{"compound": "FeZr4Ru3Te4", "space_group": "P-43m", "method": "r2SCAN+rVV10", "volume [Å³/atom]": 20}
{"compound": "tetragonal Be1 Li1 O4 V1", "space_group": "I-4, no. 82", "system": "gap: HSE06, wavelength: 589, thickness: 500", "method": "r2SCAN+U with independent particles and HSE06's gap", "spread of the onset of absorption between polarisations [eV]": 0.00, "absorption coefficient at 589 nm [per μm]": 0.00, "limiting solar efficiency of a film 500 nm thick [%]": 0.0, "electronic permittivity by independent particles": 3.62, "Abbe number": 27.5}
{"compound": "orthorhombic As4 Cu6 Li2 Mg2 Na2 S13", "space_group": "I222, no. 23", "system": "(211) surface plane", "method": "r2SCAN meta-GGA", "remark": "may be polar", "surface energy [J/m2]": 0.4}
{"compound": "Heusler ScPd2Sn", "space_group": "Fm-3m", "method": "r2SCAN meta-GGA", "density [g/cm³]": 8.93, "energy above competing phases [meV/atom]": -36, "cohesive energy [eV/atom]": 4.74, "states at Fermi level [per eV per atom]": 0.42}